Relaxed structures from a DFT study of In at the Σ13 (431)[-111] symmetric tilt grain boundary in fcc Cu

They can include metastable forms and reference structures, such as a clean host or a free molecule. Learned potentials proposed many of the starting structures, and made any amorphous part.

A periodic cell (203 Cu and 1 In atoms), relaxed in r2SCAN with the first 30 atoms held:
204
Lattice="8.2576 5.2632 0 -2.0644 10.5264 0 0 0 24.3957" pbc="T T T"
Cu -0.011 1.46 0
Cu 4.099 2.841 0
Cu 1.796 4.2 0
Cu 4.048 5.269 0
Cu 2.053 6.723 0
Cu -0.03 8.105 0
Cu 6.164 8.105 0
Cu 3.86 9.463 0
Cu -0.081 10.531 0
Cu 6.112 10.532 0
Cu 4.118 11.986 0
Cu 5.925 14.727 0
Cu 0.014 5.767 1.167
Cu 6.208 5.767 1.167
Cu 2.079 11.029 1.167
Cu 2.089 2.034 1.319
Cu 4.154 7.297 1.319
Cu 6.218 12.56 1.319
Cu -0.046 3.351 1.593
Cu 2.018 8.614 1.593
Cu 4.084 13.877 1.593
Cu -0.046 3.351 22.803
Cu 2.018 8.614 22.803
Cu 4.084 13.877 22.803
Cu 2.089 2.034 23.076
Cu 4.154 7.297 23.076
Cu 6.218 12.56 23.076
Cu 0.014 5.767 23.229
Cu 6.208 5.767 23.229
Cu 2.079 11.029 23.229
Cu 4.13 4.704 2.209
Cu 0.002 9.968 2.209
Cu 6.196 9.967 2.21
Cu 0.051 0.905 2.387
Cu 2.115 6.165 2.388
Cu 4.18 11.426 2.386
Cu 0.013 7.603 2.747
Cu 6.207 7.603 2.748
Cu 2.077 12.866 2.744
Cu 2.032 3.761 3.065
Cu 4.097 9.021 3.065
Cu 6.161 14.289 3.061
Cu 0.019 5.152 3.51
Cu 6.211 5.152 3.508
Cu 2.083 10.413 3.508
Cu 2.085 1.341 3.795
Cu 4.149 6.602 3.797
Cu 6.214 11.867 3.794
Cu 0.003 2.735 4.13
Cu 2.067 7.994 4.129
Cu 4.131 13.259 4.122
Cu 4.118 4.136 4.556
Cu -0.009 9.403 4.555
Cu 6.184 9.401 4.559
Cu 0.016 0.312 4.851
Cu 2.079 5.571 4.857
Cu 4.144 10.833 4.852
Cu 0.014 6.989 5.202
Cu 6.207 6.989 5.203
Cu 2.078 12.25 5.199
Cu 6.188 13.668 5.549
Cu 2.057 3.138 5.559
Cu 4.123 8.399 5.559
Cu 0.002 4.547 5.928
Cu 6.194 4.546 5.918
Cu 2.067 9.808 5.922
Cu 0.009 11.25 6.249
Cu 6.2 11.247 6.248
Cu 4.135 5.978 6.251
Cu 0.013 2.131 6.617
Cu 2.077 7.387 6.614
Cu 4.139 12.653 6.6
Cu 4.116 3.535 6.971
Cu -0.003 8.807 6.965
Cu 6.188 8.804 6.974
Cu 2.056 4.953 7.324
Cu 4.125 10.221 7.318
Cu 6.19 15.491 7.309
Cu 0.018 6.389 7.622
Cu 6.213 6.389 7.619
Cu 2.082 11.652 7.619
Cu 2.064 2.529 8.049
Cu 4.137 7.789 8.036
Cu 6.196 13.065 8.017
Cu -0.015 3.927 8.387
Cu 2.06 9.187 8.37
Cu 4.109 14.458 8.353
Cu 4.119 5.369 8.67
Cu -0.011 10.641 8.67
Cu 6.186 10.643 8.669
Cu 0.041 1.509 9.118
Cu 2.109 6.765 9.109
Cu 4.161 12.043 9.089
Cu 4.105 2.923 9.432
Cu 0.006 8.195 9.404
Cu 6.19 8.183 9.425
Cu 2.013 4.35 9.791
Cu 4.093 9.608 9.779
Cu 6.136 14.893 9.76
Cu 0.02 5.828 9.982
Cu 6.198 5.824 9.975
Cu 2.06 11.067 9.97
Cu 6.275 12.477 10.511
Cu 2.108 1.902 10.615
Cu 4.175 7.176 10.562
Cu 4.084 13.856 10.803
Cu -0.023 3.234 10.873
Cu 2.019 8.507 10.853
Cu 4.081 4.781 11.026
Cu -0.091 10.005 11.016
Cu 6.212 10.004 11.016
Cu 0.228 1.059 12.169
Cu 2.049 3.829 12.197
Cu 0.082 5.273 12.205
Cu 6.209 5.298 12.205
Cu 2.334 6.362 12.173
Cu 0.009 7.698 12.187
Cu 6.213 7.704 12.187
Cu 4.08 8.989 12.197
Cu 1.95 10.529 12.202
In 4.339 11.596 12.186
Cu 2.037 13.007 12.191
Cu 6.143 14.328 12.197
Cu 4.073 4.774 13.372
Cu -0.098 9.996 13.379
Cu 6.205 9.996 13.382
Cu -0.029 3.219 13.514
Cu 2.013 8.494 13.535
Cu 4.08 13.846 13.591
Cu 2.101 1.891 13.766
Cu 4.168 7.167 13.822
Cu 6.272 12.47 13.876
Cu 0.01 5.821 14.424
Cu 6.185 5.816 14.432
Cu 2.051 11.061 14.431
Cu 2.002 4.341 14.603
Cu 4.084 9.6 14.614
Cu 6.128 14.885 14.634
Cu 4.098 2.915 14.962
Cu 0 8.189 14.992
Cu 6.183 8.176 14.97
Cu 0.035 1.501 15.275
Cu 2.103 6.758 15.285
Cu 4.155 12.035 15.303
Cu 4.107 5.362 15.726
Cu -0.02 10.635 15.725
Cu 6.177 10.635 15.727
Cu -0.024 3.919 16.009
Cu 2.053 9.18 16.024
Cu 4.1 14.449 16.044
Cu 2.058 2.521 16.343
Cu 4.131 7.782 16.356
Cu 6.19 13.058 16.376
Cu 0.011 6.383 16.777
Cu 6.206 6.383 16.779
Cu 2.076 11.645 16.776
Cu 2.047 4.946 17.071
Cu 4.117 10.214 17.076
Cu 6.182 15.485 17.086
Cu 4.109 3.529 17.426
Cu -0.01 8.802 17.431
Cu 6.181 8.798 17.423
Cu 0.008 2.125 17.778
Cu 2.073 7.383 17.78
Cu 4.135 12.647 17.794
Cu 4.13 5.973 18.143
Cu 0.004 11.245 18.145
Cu 6.195 11.241 18.148
Cu -0.005 4.54 18.468
Cu 6.189 4.54 18.479
Cu 2.063 9.803 18.474
Cu 2.051 3.133 18.837
Cu 4.119 8.394 18.837
Cu 6.183 13.662 18.846
Cu 0.011 6.984 19.193
Cu 6.204 6.984 19.192
Cu 2.075 12.245 19.196
Cu 0.014 0.308 19.543
Cu 2.076 5.567 19.538
Cu 4.141 10.829 19.543
Cu 4.114 4.133 19.84
Cu -0.012 9.4 19.841
Cu 6.181 9.397 19.839
Cu 0 2.73 20.267
Cu 2.065 7.991 20.267
Cu 4.129 13.254 20.273
Cu 2.084 1.336 20.601
Cu 4.147 6.597 20.598
Cu 6.212 11.862 20.602
Cu 0.016 5.148 20.886
Cu 6.21 5.148 20.888
Cu 2.081 10.41 20.889
Cu 2.029 3.758 21.33
Cu 4.095 9.019 21.331
Cu 6.158 14.286 21.333
Cu 0.012 7.6 21.647
Cu 6.205 7.599 21.646
Cu 2.076 12.863 21.649
Cu 0.051 0.9 22.01
Cu 2.115 6.163 22.009
Cu 4.179 11.423 22.011
Cu 4.129 4.701 22.187
Cu 0 9.964 22.188
Cu 6.194 9.962 22.187

A periodic cell (203 Cu and 1 In atoms), relaxed in r2SCAN with the first 30 atoms held:
204
Lattice="8.2576 5.2632 0 -2.0644 10.5264 0 0 0 24.3957" pbc="T T T"
Cu -0.011 1.46 0
Cu 4.099 2.841 0
Cu 1.796 4.2 0
Cu 4.048 5.269 0
Cu 2.053 6.723 0
Cu -0.03 8.105 0
Cu 6.164 8.105 0
Cu 3.86 9.463 0
Cu -0.081 10.531 0
Cu 6.112 10.532 0
Cu 4.118 11.986 0
Cu 5.925 14.727 0
Cu 0.014 5.767 1.167
Cu 6.208 5.767 1.167
Cu 2.079 11.029 1.167
Cu 2.089 2.034 1.319
Cu 4.154 7.297 1.319
Cu 6.218 12.56 1.319
Cu -0.046 3.351 1.593
Cu 2.018 8.614 1.593
Cu 4.084 13.877 1.593
Cu -0.046 3.351 22.803
Cu 2.018 8.614 22.803
Cu 4.084 13.877 22.803
Cu 2.089 2.034 23.076
Cu 4.154 7.297 23.076
Cu 6.218 12.56 23.076
Cu 0.014 5.767 23.229
Cu 6.208 5.767 23.229
Cu 2.079 11.029 23.229
Cu 4.132 4.704 2.208
Cu 0.002 9.965 2.209
Cu 6.197 9.969 2.211
Cu 0.051 0.899 2.385
Cu 2.116 6.166 2.386
Cu 4.18 11.43 2.39
Cu 0.013 7.601 2.748
Cu 6.206 7.605 2.745
Cu 2.079 12.866 2.747
Cu 2.033 3.761 3.06
Cu 4.098 9.025 3.066
Cu 6.161 14.284 3.067
Cu 0.02 5.151 3.509
Cu 6.212 5.151 3.508
Cu 2.084 10.414 3.51
Cu 2.086 1.338 3.792
Cu 4.15 6.605 3.794
Cu 6.215 11.866 3.8
Cu 0.003 2.732 4.122
Cu 2.068 7.996 4.128
Cu 4.132 13.259 4.131
Cu 4.121 4.139 4.553
Cu -0.009 9.398 4.558
Cu 6.186 9.403 4.559
Cu 0.016 0.307 4.85
Cu 2.082 5.572 4.85
Cu 4.146 10.836 4.86
Cu 0.015 6.986 5.203
Cu 6.207 6.99 5.198
Cu 2.08 12.25 5.203
Cu 2.061 3.138 5.545
Cu 4.125 8.404 5.559
Cu 6.188 13.662 5.563
Cu 0.005 4.546 5.923
Cu 6.198 4.546 5.923
Cu 2.068 9.807 5.927
Cu 4.137 5.985 6.244
Cu 0.008 11.244 6.243
Cu 6.202 11.248 6.258
Cu 0.012 2.13 6.6
Cu 2.078 7.389 6.608
Cu 4.145 12.653 6.621
Cu 4.129 3.54 6.961
Cu -0.004 8.799 6.973
Cu 6.19 8.806 6.973
Cu 2.064 4.951 7.31
Cu 4.127 10.22 7.33
Cu 6.19 15.484 7.312
Cu 0.019 6.387 7.623
Cu 6.21 6.392 7.615
Cu 2.084 11.647 7.624
Cu 2.068 2.534 8.014
Cu 4.135 7.799 8.038
Cu 6.202 13.061 8.056
Cu -0.01 3.93 8.377
Cu 2.056 9.185 8.378
Cu 4.131 14.459 8.375
Cu 4.131 5.375 8.659
Cu -0.01 10.637 8.66
Cu 6.188 10.64 8.681
Cu 0.018 1.515 9.075
Cu 2.11 6.751 9.081
Cu 4.171 12.027 9.117
Cu 4.129 2.935 9.393
Cu 0.004 8.188 9.428
Cu 6.18 8.191 9.422
Cu 2.026 4.36 9.784
Cu 4.08 9.624 9.808
Cu 6.184 14.909 9.791
Cu 0.025 5.82 9.982
Cu 6.212 5.823 9.982
Cu 2.057 11.067 9.985
Cu 2.035 1.917 10.489
Cu 4.187 7.17 10.553
Cu 6.277 12.441 10.593
Cu 2.051 8.436 10.835
Cu 4.182 13.794 10.825
Cu -0.048 3.245 10.858
Cu 4.115 4.795 11.015
Cu 0.019 10.028 11.028
Cu 6.182 10.014 11.024
Cu 0.285 1.073 12.17
Cu 1.99 3.819 12.198
Cu 6.28 5.249 12.205
Cu 0.036 5.283 12.207
Cu 2.335 6.312 12.157
Cu 0.05 7.701 12.18
Cu 6.241 7.658 12.186
Cu 4.187 8.988 12.194
Cu 2.234 10.351 12.208
Cu 4.485 11.549 12.171
In 2.072 12.865 12.197
Cu 6.236 14.343 12.197
Cu 4.099 4.791 13.381
Cu 0.011 10.016 13.369
Cu 6.17 10.007 13.372
Cu -0.058 3.231 13.532
Cu 2.04 8.412 13.546
Cu 4.178 13.785 13.569
Cu 4.175 7.162 13.826
Cu 6.27 12.432 13.786
Cu 2.02 1.907 13.895
Cu 0.007 5.811 14.428
Cu 6.195 5.818 14.423
Cu 2.039 11.067 14.42
Cu 2.011 4.35 14.612
Cu 4.061 9.617 14.579
Cu 6.171 14.903 14.602
Cu 4.118 2.931 15.001
Cu -0.006 8.18 14.966
Cu 6.167 8.185 14.971
Cu 0.006 1.508 15.32
Cu 2.098 6.744 15.314
Cu 4.159 12.02 15.276
Cu 4.117 5.37 15.737
Cu -0.026 10.631 15.735
Cu 6.171 10.633 15.715
Cu -0.024 3.921 16.02
Cu 2.043 9.179 16.013
Cu 4.12 14.452 16.021
Cu 6.191 13.055 16.334
Cu 2.057 2.527 16.378
Cu 4.123 7.794 16.352
Cu 0.008 6.381 16.777
Cu 6.199 6.386 16.783
Cu 2.073 11.642 16.774
Cu 2.052 4.944 17.086
Cu 4.113 10.213 17.064
Cu 6.178 15.476 17.084
Cu 4.119 3.536 17.435
Cu -0.015 8.795 17.423
Cu 6.178 8.801 17.423
Cu 0.003 2.124 17.796
Cu 2.07 7.385 17.785
Cu 4.137 12.648 17.773
Cu 6.192 11.243 18.136
Cu 4.129 5.981 18.15
Cu -0.001 11.239 18.152
Cu -0.005 4.54 18.474
Cu 6.189 4.54 18.474
Cu 2.06 9.801 18.468
Cu 4.117 8.399 18.836
Cu 6.181 13.656 18.833
Cu 2.053 3.133 18.851
Cu 0.009 6.982 19.192
Cu 6.202 6.985 19.197
Cu 2.075 12.245 19.191
Cu 0.01 0.303 19.546
Cu 2.076 5.569 19.544
Cu 4.14 10.832 19.534
Cu 4.116 4.136 19.843
Cu -0.014 9.395 19.839
Cu 6.18 9.4 19.837
Cu -0.001 2.728 20.274
Cu 2.064 7.992 20.268
Cu 4.129 13.254 20.265
Cu 2.083 1.333 20.604
Cu 4.147 6.6 20.602
Cu 6.211 11.861 20.596
Cu 0.016 5.148 20.888
Cu 6.208 5.148 20.888
Cu 2.081 10.411 20.885
Cu 2.029 3.759 21.336
Cu 4.094 9.022 21.329
Cu 6.158 14.281 21.328
Cu 0.011 7.598 21.647
Cu 6.204 7.601 21.649
Cu 2.076 12.863 21.647
Cu 0.05 0.896 22.012
Cu 2.115 6.163 22.01
Cu 4.179 11.426 22.007
Cu 4.129 4.7 22.189
Cu 0 9.96 22.187
Cu 6.193 9.964 22.187

A periodic cell (203 Cu and 1 In atoms), relaxed in r2SCAN with the first 30 atoms held:
204
Lattice="8.2576 5.2632 0 -2.0644 10.5264 0 0 0 24.3957" pbc="T T T"
Cu -0.011 1.46 0
Cu 4.099 2.841 0
Cu 1.796 4.2 0
Cu 4.048 5.269 0
Cu 2.053 6.723 0
Cu -0.03 8.105 0
Cu 6.164 8.105 0
Cu 3.86 9.463 0
Cu -0.081 10.531 0
Cu 6.112 10.532 0
Cu 4.118 11.986 0
Cu 5.925 14.727 0
Cu 0.014 5.767 1.167
Cu 6.208 5.767 1.167
Cu 2.079 11.029 1.167
Cu 2.089 2.034 1.319
Cu 4.154 7.297 1.319
Cu 6.218 12.56 1.319
Cu -0.046 3.351 1.593
Cu 2.018 8.614 1.593
Cu 4.084 13.877 1.593
Cu -0.046 3.351 22.803
Cu 2.018 8.614 22.803
Cu 4.084 13.877 22.803
Cu 2.089 2.034 23.076
Cu 4.154 7.297 23.076
Cu 6.218 12.56 23.076
Cu 0.014 5.767 23.229
Cu 6.208 5.767 23.229
Cu 2.079 11.029 23.229
Cu 4.122 4.68 2.204
Cu -0.007 9.941 2.202
Cu 6.184 9.939 2.203
Cu 0.05 0.876 2.38
Cu 2.114 6.143 2.383
Cu 4.178 11.403 2.384
Cu 0.011 7.58 2.749
Cu 2.077 12.845 2.749
Cu 6.204 7.579 2.75
Cu 2.028 3.734 3.071
Cu 4.091 8.996 3.079
Cu 6.155 14.258 3.072
Cu 0.01 5.116 3.502
Cu 6.202 5.118 3.505
Cu 2.075 10.383 3.506
Cu 4.143 6.568 3.796
Cu 0.016 11.83 3.792
Cu 6.207 11.828 3.792
Cu -0.002 2.691 4.119
Cu 2.061 7.957 4.129
Cu 4.126 13.218 4.128
Cu -0.019 9.359 4.55
Cu 4.111 4.096 4.556
Cu 6.173 9.357 4.556
Cu 0.005 0.262 4.848
Cu 2.071 5.525 4.854
Cu 4.134 10.791 4.861
Cu 0.005 6.937 5.191
Cu 6.198 6.942 5.197
Cu 2.073 12.207 5.198
Cu 2.053 3.086 5.555
Cu 4.113 8.349 5.569
Cu 6.177 13.61 5.557
Cu -0.01 4.482 5.913
Cu 6.183 4.487 5.919
Cu 2.057 9.751 5.92
Cu -0.003 11.187 6.248
Cu 6.188 11.185 6.249
Cu 4.125 5.923 6.252
Cu 0.004 2.067 6.596
Cu 2.071 7.32 6.612
Cu 4.137 12.592 6.623
Cu 4.112 3.478 6.975
Cu -0.02 8.735 6.952
Cu 6.17 8.741 6.978
Cu 2.044 4.885 7.323
Cu 4.106 10.157 7.333
Cu 6.169 15.418 7.31
Cu 0.01 6.308 7.59
Cu 6.193 6.327 7.602
Cu 2.075 11.59 7.601
Cu 2.061 2.453 8.032
Cu 6.189 12.979 8.046
Cu 4.125 7.707 8.058
Cu -0.036 3.839 8.365
Cu 2.038 9.082 8.359
Cu 4.107 14.369 8.374
Cu 4.094 5.294 8.677
Cu -0.04 10.54 8.664
Cu 6.161 10.571 8.67
Cu -0.014 1.452 9.076
Cu 2.107 6.686 9.137
Cu 4.184 11.966 9.167
Cu 4.133 2.843 9.434
Cu 0 8.057 9.37
Cu 6.157 8.12 9.459
Cu 1.986 4.276 9.781
Cu 4.065 9.512 9.775
Cu 6.136 14.801 9.765
Cu -0.028 5.716 9.92
Cu 6.162 5.732 9.925
Cu 2.08 10.948 9.897
Cu 4.183 7.106 10.698
Cu 6.287 12.426 10.69
In 2.037 1.746 10.908
Cu -0.123 3.235 10.924
Cu 2.051 8.414 10.905
Cu 4.098 13.736 10.902
Cu 4.054 4.693 11.03
Cu -0.005 9.742 11.007
Cu 6.102 10.014 11.024
Cu 2.111 10.586 12.144
Cu -0.018 5.349 12.158
Cu 6.155 5.314 12.155
Cu 4.098 9.119 12.203
Cu 6.161 14.397 12.206
Cu 2.021 3.965 12.261
Cu 6.177 7.749 12.305
Cu 4.368 11.645 12.349
Cu 2.273 6.401 12.428
Cu 0.02 7.726 12.384
Cu 2.139 13.039 12.396
Cu 0.031 1.072 12.765
Cu -0.024 10.139 13.347
Cu 4.094 4.863 13.391
Cu 6.152 10.107 13.37
Cu -0.036 3.39 13.586
Cu 2.041 8.627 13.561
Cu 4.133 13.877 13.575
Cu 4.171 7.269 13.849
Cu 6.238 12.517 13.841
Cu 2.103 2.033 13.877
Cu 0.024 5.9 14.396
Cu 6.216 5.901 14.393
Cu 2.082 11.17 14.384
Cu 4.088 9.706 14.61
Cu 6.171 14.967 14.623
Cu 2.035 4.455 14.657
Cu 4.134 3.013 14.991
Cu -0.003 8.278 14.971
Cu 6.184 8.27 14.983
Cu 0.037 1.595 15.32
Cu 2.106 6.856 15.287
Cu 4.171 12.107 15.284
Cu 4.136 5.458 15.739
Cu 0.002 10.717 15.719
Cu 6.193 10.708 15.724
Cu -0.008 4.009 16.041
Cu 6.192 4.005 16.029
Cu 2.056 9.274 16.021
Cu 2.073 2.607 16.381
Cu 4.133 7.87 16.365
Cu 6.2 13.127 16.358
Cu 0.023 6.455 16.765
Cu 6.214 6.452 16.774
Cu 2.086 11.717 16.764
Cu 2.069 5.03 17.095
Cu 4.13 10.286 17.076
Cu 6.195 15.546 17.086
Cu 4.129 3.603 17.431
Cu -0.003 8.865 17.421
Cu 6.19 8.861 17.43
Cu 0.015 2.184 17.796
Cu 2.081 7.452 17.783
Cu 4.145 12.709 17.781
Cu 0.013 11.3 18.145
Cu 6.206 11.3 18.143
Cu 4.142 6.042 18.155
Cu 0.007 4.6 18.477
Cu 6.2 4.597 18.474
Cu 2.072 9.863 18.469
Cu 4.126 8.453 18.845
Cu 6.191 13.711 18.842
Cu 2.062 3.189 18.852
Cu 0.019 7.034 19.189
Cu 6.212 7.032 19.197
Cu 2.083 12.296 19.19
Cu 0.021 0.348 19.546
Cu 2.086 5.617 19.549
Cu 4.15 10.877 19.541
Cu 4.124 4.178 19.841
Cu -0.004 9.439 19.836
Cu 6.189 9.441 19.84
Cu 0.005 2.769 20.274
Cu 2.069 8.033 20.269
Cu 4.134 13.295 20.268
Cu 2.089 1.372 20.597
Cu 4.154 6.638 20.601
Cu 6.218 11.899 20.596
Cu 0.024 5.184 20.885
Cu 6.218 5.182 20.886
Cu 2.089 10.446 20.882
Cu 2.034 3.786 21.346
Cu 4.098 9.05 21.343
Cu 6.164 14.31 21.341
Cu 0.013 7.623 21.652
Cu 6.206 7.624 21.655
Cu 2.077 12.886 21.652
Cu 0.053 0.921 22.006
Cu 2.117 6.187 22.007
Cu 4.181 11.45 22.004
Cu 4.139 4.727 22.182
Cu 0.011 9.99 22.18
Cu 6.203 9.991 22.181

A periodic cell (204 Cu and 1 In atoms), relaxed in r2SCAN with the first 30 atoms held:
205
Lattice="8.2576 5.2632 0 -2.0644 10.5264 0 0 0 24.3957" pbc="T T T"
Cu -0.011 1.46 0
Cu 4.099 2.841 0
Cu 1.796 4.2 0
Cu 4.048 5.269 0
Cu 2.053 6.723 0
Cu -0.03 8.105 0
Cu 6.164 8.105 0
Cu 3.86 9.463 0
Cu -0.081 10.531 0
Cu 6.112 10.532 0
Cu 4.118 11.986 0
Cu 5.925 14.727 0
Cu 0.014 5.767 1.167
Cu 6.208 5.767 1.167
Cu 2.079 11.029 1.167
Cu 2.089 2.034 1.319
Cu 4.154 7.297 1.319
Cu 6.218 12.56 1.319
Cu -0.046 3.351 1.593
Cu 2.018 8.614 1.593
Cu 4.084 13.877 1.593
Cu -0.046 3.351 22.803
Cu 2.018 8.614 22.803
Cu 4.084 13.877 22.803
Cu 2.089 2.034 23.076
Cu 4.154 7.297 23.076
Cu 6.218 12.56 23.076
Cu 0.014 5.767 23.229
Cu 6.208 5.767 23.229
Cu 2.079 11.029 23.229
Cu 4.133 4.704 2.198
Cu 0.006 9.961 2.206
Cu 6.198 9.965 2.204
Cu 0.056 0.889 2.367
Cu 2.119 6.17 2.377
Cu 4.182 11.423 2.381
Cu 0.016 7.602 2.743
Cu 6.207 7.602 2.726
Cu 2.08 12.866 2.737
Cu 2.037 3.769 3.036
Cu 4.101 9.025 3.056
Cu 6.165 14.277 3.054
Cu 6.214 5.142 3.489
Cu 0.024 5.156 3.496
Cu 2.088 10.415 3.505
Cu 2.091 1.338 3.778
Cu 4.154 6.606 3.777
Cu 6.22 11.855 3.788
Cu 0.01 2.735 4.077
Cu 2.075 8.001 4.12
Cu 4.137 13.246 4.112
Cu 4.127 4.138 4.529
Cu 6.194 9.392 4.544
Cu 0 9.398 4.552
Cu 0.023 0.298 4.812
Cu 2.089 5.581 4.827
Cu 4.154 10.826 4.848
Cu 0.025 6.989 5.193
Cu 6.21 6.983 5.159
Cu 2.087 12.247 5.19
Cu 2.073 3.15 5.503
Cu 6.197 13.643 5.534
Cu 4.136 8.403 5.551
Cu 6.202 4.529 5.882
Cu 0.015 4.552 5.89
Cu 2.08 9.811 5.921
Cu 4.141 5.985 6.215
Cu 0.017 11.248 6.225
Cu 6.214 11.224 6.24
Cu 0.02 2.142 6.501
Cu 2.092 7.399 6.597
Cu 4.155 12.63 6.595
Cu 4.143 3.54 6.926
Cu 0.008 8.801 6.964
Cu 6.203 8.791 6.96
Cu 6.196 15.461 7.242
Cu 2.077 4.967 7.271
Cu 4.142 10.215 7.327
Cu 0.038 6.388 7.604
Cu 6.202 6.375 7.552
Cu 2.1 11.648 7.618
Cu 2.096 2.559 7.948
Cu 4.152 7.793 8.034
Cu 6.22 13.013 8.008
Cu 0.008 3.957 8.317
Cu 4.14 14.421 8.316
Cu 2.069 9.192 8.371
Cu 4.127 5.366 8.626
Cu -0.004 10.648 8.642
Cu 6.204 10.621 8.674
Cu 0.017 1.556 8.851
Cu 2.126 6.763 9.069
Cu 4.202 12.023 9.13
Cu 4.162 2.94 9.365
Cu 0.027 8.183 9.414
Cu 6.204 8.168 9.419
Cu 2.041 4.38 9.738
Cu 6.2 14.804 9.666
Cu 4.094 9.608 9.801
Cu 6.179 5.757 9.895
Cu 0.036 5.826 9.965
Cu 2.078 11.071 9.981
Cu 2.083 1.974 10.398
Cu 4.213 7.157 10.566
Cu 6.298 12.451 10.628
Cu -0.005 3.346 10.78
Cu 2.067 8.441 10.828
Cu 4.186 13.819 10.831
Cu 4.078 4.782 11.003
Cu 0.029 10.043 11.011
Cu 6.177 10.024 11.018
Cu -0.009 0.939 11.088
Cu 1.98 3.852 12.199
Cu 0.011 5.339 12.205
Cu 6.156 5.326 12.2
Cu 2.337 6.334 12.162
Cu 6.336 7.722 12.188
Cu 0.056 7.756 12.182
Cu 4.208 8.985 12.194
Cu 2.241 10.348 12.207
Cu 4.482 11.566 12.176
In 2.06 12.865 12.197
Cu 6.218 14.425 12.196
Cu -0.016 0.928 13.316
Cu 4.068 4.778 13.392
Cu 0.026 10.03 13.388
Cu 6.168 10.017 13.378
Cu -0.011 3.337 13.614
Cu 2.059 8.418 13.554
Cu 4.185 13.811 13.562
Cu 6.297 12.443 13.749
Cu 4.206 7.149 13.815
Cu 2.078 1.967 13.992
Cu 0.024 5.815 14.443
Cu 2.067 11.07 14.423
Cu 6.17 5.749 14.505
Cu 4.081 9.6 14.588
Cu 2.033 4.371 14.659
Cu 6.194 14.791 14.729
Cu 4.157 2.937 15.031
Cu 0.022 8.172 14.981
Cu 6.197 8.16 14.973
Cu 2.12 6.754 15.326
Cu 4.198 12.017 15.262
Cu 0.011 1.55 15.547
Cu 6.193 10.613 15.722
Cu 4.119 5.361 15.769
Cu -0.013 10.641 15.755
Cu 2.06 9.185 16.021
Cu 0 3.949 16.082
Cu 4.135 14.414 16.081
Cu 2.091 2.552 16.446
Cu 4.145 7.787 16.357
Cu 6.215 13.004 16.387
Cu 0.031 6.381 16.795
Cu 6.196 6.368 16.844
Cu 2.094 11.643 16.78
Cu 2.071 4.961 17.125
Cu 4.133 10.208 17.067
Cu 6.189 15.453 17.154
Cu 0.002 8.797 17.432
Cu 6.195 8.784 17.436
Cu 4.138 3.536 17.47
Cu 2.088 7.394 17.796
Cu 4.152 12.625 17.8
Cu 0.016 2.136 17.896
Cu 4.137 5.981 18.18
Cu 0.012 11.243 18.17
Cu 6.209 11.217 18.156
Cu 0.01 4.546 18.508
Cu 6.198 4.524 18.515
Cu 2.075 9.805 18.474
Cu 4.131 8.398 18.845
Cu 2.069 3.144 18.893
Cu 6.193 13.637 18.863
Cu 0.022 6.984 19.203
Cu 6.207 6.978 19.235
Cu 2.085 12.243 19.205
Cu 4.151 10.822 19.547
Cu 0.02 0.294 19.583
Cu 2.086 5.578 19.568
Cu -0.002 9.394 19.845
Cu 4.124 4.135 19.867
Cu 6.19 9.388 19.852
Cu 0.008 2.73 20.319
Cu 2.073 7.997 20.276
Cu 4.136 13.242 20.285
Cu 2.09 1.334 20.618
Cu 4.152 6.602 20.619
Cu 6.219 11.85 20.609
Cu 6.213 5.139 20.908
Cu 0.022 5.152 20.9
Cu 2.087 10.411 20.891
Cu 4.099 9.022 21.338
Cu 6.165 14.275 21.342
Cu 2.035 3.767 21.359
Cu 0.015 7.599 21.652
Cu 6.206 7.599 21.668
Cu 2.08 12.863 21.658
Cu 0.055 0.886 22.029
Cu 2.118 6.167 22.02
Cu 4.182 11.419 22.017
Cu 4.131 4.701 22.199
Cu 0.005 9.958 22.191
Cu 6.196 9.96 22.193
